Crystal & Case & Functional & Remark & Mean ICOHP of the intact back bonds to Si before the modification (surface Si bonded to 1 H of the added atoms) [eV] & Mean ICOHP of the intact back bonds to Si after the modification (surface Si bonded to 1 H of the added atoms) [eV] \\
\hline
Si(110), with one H on each top Si atom, after adsorbing 3.2 HF per nm² & 1.25 nm² cell & r2SCAN+rVV10 & a rebuilt layer, which a real surface needn't reach; from a provisional projection & -5.54 & -5.58 \\